First-principles data

When Hf2InN (hafnium indium nitride) in P6_3/mmc (temperature: 300, grain: 20) is calculated with DFT (PBEsol) (remark: without scattering by electrons; metallic, and in good metals electrons carry most of the heat; the lattice part leaves out scattering by electrons, so may be too high), the maximum directional κ_lat at T = 300 K from the phonon BTE with PBEsol force constants is 25.10 W/(m K), the average lattice thermal conductivity of the isotopically pure crystal at 300 K (BTE, PBEsol) is 21.56 W/(m K), the a-axis lattice thermal conductivity at 300 K (BTE, PBEsol) is 25.10 W/(m K), the κL along b at 300 K (BTE, PBEsol) is 25.10 W/(m K) and the PBEsol phonon thermal conductivity in the c direction at 300 K from the Boltzmann transport equation is 10.95 W/(m K).

When zincblende PTl (temperature: 300) is calculated with DFT (PBEsol) (remark: without scattering by electrons; metallic, and in good metals electrons carry most of the heat; the lattice part leaves out scattering by electrons, so may be too high), the maximum directional κ_lat at T = 300 K from the phonon BTE with PBEsol force constants is 21.05 W/(m K), the average lattice thermal conductivity of the isotopically pure crystal at 300 K (BTE, PBEsol) is 21.26 W/(m K), the a-axis lattice thermal conductivity at 300 K (BTE, PBEsol) is 21.05 W/(m K), the κL along b at 300 K (BTE, PBEsol) is 21.05 W/(m K) and the PBEsol phonon thermal conductivity in the c direction at 300 K from the Boltzmann transport equation is 21.05 W/(m K).

We ran DFT (PBEsol) on Bi2Mg4O9 (bismuth magnesium oxide) in P-3c1 (temperature: 300, grain: 20) and found that its maximum directional κ_lat at T = 300 K from the phonon BTE with PBEsol force constants is 8.43 W/(m K), its average lattice thermal conductivity of the isotopically pure crystal at 300 K (BTE, PBEsol) is 7.47 W/(m K), its τ_4ph⁻¹/τ_tot⁻¹ of heat-carrying modes (300 K, BTE, PBEsol) is 2.9 %, its thermal-conductivity-weighted median phonon mean free path Λ50 at 300 K (Boltzmann transport, PBEsol) is 87.8 nm, its a-axis lattice thermal conductivity at 300 K (BTE, PBEsol) is 6.90 W/(m K) and its κL along b at 300 K (BTE, PBEsol) is 6.90 W/(m K).

When chalcopyrite GeMgP2 (temperature: 300) is calculated with DFT (PBEsol), the maximum directional κ_lat at T = 300 K from the phonon BTE with PBEsol force constants is 17.61 W/(m K), the average lattice thermal conductivity of the isotopically pure crystal at 300 K (BTE, PBEsol) is 17.00 W/(m K), the τ_4ph⁻¹/τ_tot⁻¹ of heat-carrying modes (300 K, BTE, PBEsol) is 8.3 %, the thermal-conductivity-weighted median phonon mean free path Λ50 at 300 K (Boltzmann transport, PBEsol) is 155.1 nm, the a-axis lattice thermal conductivity at 300 K (BTE, PBEsol) is 15.72 W/(m K) and the κL along b at 300 K (BTE, PBEsol) is 15.72 W/(m K).

We ran DFT (PBEsol) on BeHgSn2As4 (beryllium mercury tin arsenide) in I-42m (temperature: 300) (remark: without scattering by electrons) and found that its maximum directional κ_lat at T = 300 K from the phonon BTE with PBEsol force constants is 6.63 W/(m K), its average lattice thermal conductivity of the isotopically pure crystal at 300 K (BTE, PBEsol) is 6.18 W/(m K), its a-axis lattice thermal conductivity at 300 K (BTE, PBEsol) is 6.63 W/(m K), its κL along b at 300 K (BTE, PBEsol) is 6.63 W/(m K) and its PBEsol phonon thermal conductivity in the c direction at 300 K from the Boltzmann transport equation is 4.86 W/(m K).

When SeTe3Zn4 in P-43m (temperature: 300) is calculated with DFT (PBEsol), the maximum directional κ_lat at T = 300 K from the phonon BTE with PBEsol force constants is 12.92 W/(m K), the average lattice thermal conductivity of the isotopically pure crystal at 300 K (BTE, PBEsol) is 13.30 W/(m K), the τ_4ph⁻¹/τ_tot⁻¹ of heat-carrying modes (300 K, BTE, PBEsol) is 19.1 %, the thermal-conductivity-weighted median phonon mean free path Λ50 at 300 K (Boltzmann transport, PBEsol) is 263.2 nm, the a-axis lattice thermal conductivity at 300 K (BTE, PBEsol) is 12.92 W/(m K) and the κL along b at 300 K (BTE, PBEsol) is 12.92 W/(m K).

We ran DFT (PBEsol) on GeO4Ti in Cmmm (temperature: 300, grain: 20) and found that its maximum directional κ_lat at T = 300 K from the phonon BTE with PBEsol force constants is 24.63 W/(m K), its average lattice thermal conductivity of the isotopically pure crystal at 300 K (BTE, PBEsol) is 16.89 W/(m K), its τ_4ph⁻¹/τ_tot⁻¹ of heat-carrying modes (300 K, BTE, PBEsol) is 7.7 %, its thermal-conductivity-weighted median phonon mean free path Λ50 at 300 K (Boltzmann transport, PBEsol) is 20.6 nm, its a-axis lattice thermal conductivity at 300 K (BTE, PBEsol) is 10.71 W/(m K) and its κL along b at 300 K (BTE, PBEsol) is 14.58 W/(m K).

When zincblende MgTe (temperature: 300) is calculated with DFT (PBEsol), the maximum directional κ_lat at T = 300 K from the phonon BTE with PBEsol force constants is 10.73 W/(m K), the average lattice thermal conductivity of the isotopically pure crystal at 300 K (BTE, PBEsol) is 11.07 W/(m K), the τ_4ph⁻¹/τ_tot⁻¹ of heat-carrying modes (300 K, BTE, PBEsol) is 21.0 %, the thermal-conductivity-weighted median phonon mean free path Λ50 at 300 K (Boltzmann transport, PBEsol) is 174.0 nm, the a-axis lattice thermal conductivity at 300 K (BTE, PBEsol) is 10.73 W/(m K) and the κL along b at 300 K (BTE, PBEsol) is 10.73 W/(m K).

When GeSi7 in P-43m (temperature: 300) is calculated with DFT (PBEsol), the maximum directional κ_lat at T = 300 K from the phonon BTE with PBEsol force constants is 54.00 W/(m K), the average lattice thermal conductivity of the isotopically pure crystal at 300 K (BTE, PBEsol) is 59.02 W/(m K), the τ_4ph⁻¹/τ_tot⁻¹ of heat-carrying modes (300 K, BTE, PBEsol) is 6.4 %, the thermal-conductivity-weighted median phonon mean free path Λ50 at 300 K (Boltzmann transport, PBEsol) is 324.0 nm, the a-axis lattice thermal conductivity at 300 K (BTE, PBEsol) is 54.00 W/(m K) and the κL along b at 300 K (BTE, PBEsol) is 54.00 W/(m K).

When zincblende BP (temperature: 300) is calculated with DFT (PBEsol), the maximum directional κ_lat at T = 300 K from the phonon BTE with PBEsol force constants is 502.27 W/(m K), the average lattice thermal conductivity of the isotopically pure crystal at 300 K (BTE, PBEsol) is 562.41 W/(m K), the τ_4ph⁻¹/τ_tot⁻¹ of heat-carrying modes (300 K, BTE, PBEsol) is 2.8 %, the thermal-conductivity-weighted median phonon mean free path Λ50 at 300 K (Boltzmann transport, PBEsol) is 642.1 nm, the a-axis lattice thermal conductivity at 300 K (BTE, PBEsol) is 502.27 W/(m K) and the κL along b at 300 K (BTE, PBEsol) is 502.27 W/(m K). Experiment gives it a thermal conductivity of 4.6 W/(cm K), or 460 W/(m K) (zincblende).

When double perovskite Ba2NiMoO6 in Fm-3m (temperature: 300) is calculated with DFT (PBEsol) (remark: without scattering by spins), the maximum directional κ_lat at T = 300 K from the phonon BTE with PBEsol force constants is 6.05 W/(m K), the average lattice thermal conductivity of the isotopically pure crystal at 300 K (BTE, PBEsol) is 6.15 W/(m K), the a-axis lattice thermal conductivity at 300 K (BTE, PBEsol) is 6.05 W/(m K), the κL along b at 300 K (BTE, PBEsol) is 6.05 W/(m K) and the PBEsol phonon thermal conductivity in the c direction at 300 K from the Boltzmann transport equation is 6.05 W/(m K).

We ran DFT (PBEsol) on sulvanite Cu3NbTe4 in P-43m (temperature: 300) and found that its maximum directional κ_lat at T = 300 K from the phonon BTE with PBEsol force constants is 5.53 W/(m K), its average lattice thermal conductivity of the isotopically pure crystal at 300 K (BTE, PBEsol) is 5.64 W/(m K), its τ_4ph⁻¹/τ_tot⁻¹ of heat-carrying modes (300 K, BTE, PBEsol) is 10.4 %, its thermal-conductivity-weighted median phonon mean free path Λ50 at 300 K (Boltzmann transport, PBEsol) is 78.1 nm, its a-axis lattice thermal conductivity at 300 K (BTE, PBEsol) is 5.53 W/(m K) and its κL along b at 300 K (BTE, PBEsol) is 5.53 W/(m K).

When pseudowollastonite-type GeO3Sr in C2/c (temperature: 300) is calculated with DFT (PBEsol), the maximum directional κ_lat at T = 300 K from the phonon BTE with PBEsol force constants is 2.39 W/(m K), the average lattice thermal conductivity of the isotopically pure crystal at 300 K (BTE, PBEsol) is 1.90 W/(m K), the τ_4ph⁻¹/τ_tot⁻¹ of heat-carrying modes (300 K, BTE, PBEsol) is 9.0 %, the thermal-conductivity-weighted median phonon mean free path Λ50 at 300 K (Boltzmann transport, PBEsol) is 24.6 nm, the a-axis lattice thermal conductivity at 300 K (BTE, PBEsol) is 1.68 W/(m K) and the κL along b at 300 K (BTE, PBEsol) is 1.63 W/(m K).

When GaAl2N3 (gallium aluminum nitride) in Cm (temperature: 300) is calculated with DFT (PBEsol), the maximum directional κ_lat at T = 300 K from the phonon BTE with PBEsol force constants is 143.76 W/(m K), the average lattice thermal conductivity of the isotopically pure crystal at 300 K (BTE, PBEsol) is 122.36 W/(m K), the τ_4ph⁻¹/τ_tot⁻¹ of heat-carrying modes (300 K, BTE, PBEsol) is 2.3 %, the thermal-conductivity-weighted median phonon mean free path Λ50 at 300 K (Boltzmann transport, PBEsol) is 530.8 nm, the a-axis lattice thermal conductivity at 300 K (BTE, PBEsol) is 99.28 W/(m K) and the κL along b at 300 K (BTE, PBEsol) is 143.76 W/(m K).

When Hg4TeSe2S in I-42m (temperature: 300) is calculated with DFT (PBEsol) (remark: without scattering by electrons), the maximum directional κ_lat at T = 300 K from the phonon BTE with PBEsol force constants is 0.79 W/(m K), the average lattice thermal conductivity of the isotopically pure crystal at 300 K (BTE, PBEsol) is 0.78 W/(m K), the a-axis lattice thermal conductivity at 300 K (BTE, PBEsol) is 0.79 W/(m K), the κL along b at 300 K (BTE, PBEsol) is 0.79 W/(m K) and the PBEsol phonon thermal conductivity in the c direction at 300 K from the Boltzmann transport equation is 0.74 W/(m K).

When glaucochroite (CaMnO4Si) (temperature: 300) is calculated with DFT (PBEsol) (remark: without scattering by spins), the maximum directional κ_lat at T = 300 K from the phonon BTE with PBEsol force constants is 3.29 W/(m K), the average lattice thermal conductivity of the isotopically pure crystal at 300 K (BTE, PBEsol) is 3.01 W/(m K), the a-axis lattice thermal conductivity at 300 K (BTE, PBEsol) is 2.51 W/(m K), the κL along b at 300 K (BTE, PBEsol) is 3.15 W/(m K) and the PBEsol phonon thermal conductivity in the c direction at 300 K from the Boltzmann transport equation is 3.29 W/(m K).

We ran DFT (PBEsol) on margarosanite (Ca2O9PbSi3) (temperature: 300) and found that its maximum directional κ_lat at T = 300 K from the phonon BTE with PBEsol force constants is 2.19 W/(m K), its average lattice thermal conductivity of the isotopically pure crystal at 300 K (BTE, PBEsol) is 1.74 W/(m K), its τ_4ph⁻¹/τ_tot⁻¹ of heat-carrying modes (300 K, BTE, PBEsol) is 10.6 %, its thermal-conductivity-weighted median phonon mean free path Λ50 at 300 K (Boltzmann transport, PBEsol) is 18.6 nm, its a-axis lattice thermal conductivity at 300 K (BTE, PBEsol) is 1.77 W/(m K) and its κL along b at 300 K (BTE, PBEsol) is 1.77 W/(m K).

We ran DFT (PBEsol) on Cu2InGaTe4 (copper indium gallium telluride) in I-4 (temperature: 300) and found that its maximum directional κ_lat at T = 300 K from the phonon BTE with PBEsol force constants is 8.72 W/(m K), its average lattice thermal conductivity of the isotopically pure crystal at 300 K (BTE, PBEsol) is 8.66 W/(m K), its τ_4ph⁻¹/τ_tot⁻¹ of heat-carrying modes (300 K, BTE, PBEsol) is 18.0 %, its thermal-conductivity-weighted median phonon mean free path Λ50 at 300 K (Boltzmann transport, PBEsol) is 157.5 nm, its a-axis lattice thermal conductivity at 300 K (BTE, PBEsol) is 8.72 W/(m K) and its κL along b at 300 K (BTE, PBEsol) is 8.72 W/(m K).

We ran DFT (PBEsol) on ZnBe3Se4 (zinc beryllium selenide) in R3m (temperature: 300) and found that its maximum directional κ_lat at T = 300 K from the phonon BTE with PBEsol force constants is 32.09 W/(m K), its average lattice thermal conductivity of the isotopically pure crystal at 300 K (BTE, PBEsol) is 33.17 W/(m K), its τ_4ph⁻¹/τ_tot⁻¹ of heat-carrying modes (300 K, BTE, PBEsol) is 11.9 %, its thermal-conductivity-weighted median phonon mean free path Λ50 at 300 K (Boltzmann transport, PBEsol) is 79.3 nm, its a-axis lattice thermal conductivity at 300 K (BTE, PBEsol) is 32.09 W/(m K) and its κL along b at 300 K (BTE, PBEsol) is 32.09 W/(m K).

When GeO4Zr in I4_1/a (temperature: 300) is calculated with DFT (PBEsol), the maximum directional κ_lat at T = 300 K from the phonon BTE with PBEsol force constants is 12.84 W/(m K), the average lattice thermal conductivity of the isotopically pure crystal at 300 K (BTE, PBEsol) is 11.59 W/(m K), the τ_4ph⁻¹/τ_tot⁻¹ of heat-carrying modes (300 K, BTE, PBEsol) is 2.0 %, the thermal-conductivity-weighted median phonon mean free path Λ50 at 300 K (Boltzmann transport, PBEsol) is 30.7 nm, the a-axis lattice thermal conductivity at 300 K (BTE, PBEsol) is 12.84 W/(m K) and the κL along b at 300 K (BTE, PBEsol) is 12.84 W/(m K).

When Sr2GeO4 in P21/c (temperature: 300) is calculated with DFT (PBEsol), the maximum directional κ_lat at T = 300 K from the phonon BTE with PBEsol force constants is 2.24 W/(m K), the average lattice thermal conductivity of the isotopically pure crystal at 300 K (BTE, PBEsol) is 1.81 W/(m K), the τ_4ph⁻¹/τ_tot⁻¹ of heat-carrying modes (300 K, BTE, PBEsol) is 11.0 %, the thermal-conductivity-weighted median phonon mean free path Λ50 at 300 K (Boltzmann transport, PBEsol) is 13.0 nm, the a-axis lattice thermal conductivity at 300 K (BTE, PBEsol) is 1.60 W/(m K) and the κL along b at 300 K (BTE, PBEsol) is 2.24 W/(m K).